Calculated properties

## amorphous oxide with a metal composition of In:Ga:Zn = 1:1:2, Zn atom (neighbours O at 1.87, 1.89 and 1.90 Å; nearest metal Zn at 2.70 Å; 2.41 Å from the defect) at an O vacancy (charge +2; the missing O was bonded to 1 In, 1 Ga and 2 Zn; nearest metals Zn at 2.4 Å, In at 2.4 Å, Zn at 2.6 Å, Ga at 2.8 Å and Ga at 3.6 Å)
r2SCAN meta-GGA results
remark: such values missed their lab check; a learned potential made the glass; includes a lasting rearrangement of the glass
⁶⁷Zn NMR quadrupolar coupling parameter C_Q: 52.2 MHz
asymmetry parameter of the nuclear quadrupole interaction: 0.26

## reaction SbClBr(g) → SbCl(g) + Br(g)
ωB97M-V//ωB97X-D3(BJ) results
remark: not checked against measurements
D_0: 2.61 eV

## Co (space group P63/mmc), cleavage along a (0001) plane doped with Ga at Co sites, 1 Ga per 4 primitive in-plane unit cells (planar density 4.78 × 10¹⁴ cm⁻²), electrically neutral cell, fracture plane between layers initially 1.98 Å apart
r2SCAN on rescaled PBEsol geometries results
remark: not checked against measurements
change in rigid work of separation per Ga atom relative to the pure crystal: -0.89 eV
maximum traction under rigid separation (estimated at the PBEsol peak-traction opening): 29.9 GPa
estimated change in peak cohesive stress (σ_max − σ_max,pure)/σ_max,pure at the PBEsol peak-traction opening: -13.9 %

## the gas-phase reaction Hf(N(CH3)2)3Cp + SiH3NHSiH3 → Hf(N(SiH3)2)(N(CH3)2)3 + CpH, second reactant: a molecular model of an imide bridge; surface modeled: silicon nitride
transition-state theory with Eckart tunneling on PW6B95-D3(BJ)//ωB97X-D3(BJ) results
remark: not checked against measurements
log10 k at 100 °C (high-pressure limit, k in cm³ molecule⁻¹ s⁻¹): -30.3
log10 k at 200 °C (high-pressure limit, k in cm³ molecule⁻¹ s⁻¹): -27.4
log10 k at 300 °C (high-pressure limit, k in cm³ molecule⁻¹ s⁻¹): -25.5
log10 k at 400 °C (high-pressure limit, k in cm³ molecule⁻¹ s⁻¹): -24.1

## fluorinated α-Al2O3(0001) with 10.2 F/nm², reaction Al* + NH3(g) → Al(NH3)* at a top Al atom (originally bonded to 3 F and 3 O), reconstructed surface, 1.37 nm² cell
rev-vdW-DF2//r2SCAN+rVV10 results
remark: not checked against measurements; a state may be metastable; the starting site has a lower form; the surface has many rebuilt forms, and lower ones may exist
reaction energy for uptake of the ligand: -2.11 eV

## tetragonal ZrO2 (P42/nmc), on a (011) polar-phase template at +2% epitaxial strain, each phase in its own minimum-energy orientation
r2SCAN+rVV10 results
remark: not checked against measurements
calculated bandgap energy: 4.7 eV

## gaseous InCl2(AsH3), name: (arsine)dichloroindium
PBE0-D3(BJ)//ωB97X-D3(BJ) results
remark: not checked against measurements
vertical ionization energy: 8.10 eV
ionization energy (adiabatic): 7.02 eV
vertical electron affinity: 2.13 eV
EA (adiabatic): 3.02 eV
E(neutral) − E(anion) at the anion's equilibrium geometry: 3.61 eV

## reaction H3PO4 + Si(OH)(OSiH3)3 → H2O + Si(OSiH3)3(OP(O)(OH)2) in water, 1 M undissociated species in pure water, implicit solvent only
ωB97M-V/C-PCM//B3LYP-D4 results
remark: checked against only a few measurements
ΔG at 25 °C: 10.8 kJ/mol